{"formula": "MgTl2SiTeSe3", "sg": "Cm", "xc": "GGA-PBEsol", "electron effective mass m* [m₀]": 0.27}
{"formula": "Al3Ga3N5As", "sg": "P3m1, trigonal", "xc": "HSE", "calculated band-gap energy [eV]": 0.0}